compound, space group, system, functional, remark, result
cubic ZnIrCrTi, F-43m, -2% uniaxial strain along [001], WC, -, net spin moment 0.73 μB per atom
trigonal SiP2O6F2, P-3, -, PBE0, -, calculated band gap 9.32 eV
monoclinic TiCr2HfN2, Pm, +2.25% shear strain between [100] and [010], MACE-MPA-0 (machine-learned potential), -, energy relative to the unstrained structure 1.863 meV atom⁻¹; τ 2.276 GPa
SbNO2F6, Cmmm, -, rev-vdW-DF2, -, reflectance (589 nm) 5.743 %; n at 589 nm 1.630; Im(ñ) at 589 nm 0.000; n at 193 nm 1.868; Im(ñ) at 193 nm 0.310
Y3CoZn2, P4/mmm, at 2 GPa, WC, -, spin polarisation in the vicinity of the Fermi level -10.63 %; largest atomic spin magnetic moment 0.726 Bohr magnetons
rhombohedral SnCoRhTi, R3m, -, DFT-PBEsol, -, largest atomic spin magnetic moment 1.189 Bohr magnetons
MgSnSSe, -, "free-standing 2D crystal, +0.75% biaxial strain in its plane", DFT-PBEsol, without LO-TO splitting, highest optical phonon frequency at Γ 432 cm-1
BaHfN2O8, P-3m1, -, hybrid DFT (HSE06), -, calculated minimum direct energy gap 5.065 eV; optical transition energy (median) 11.93 eV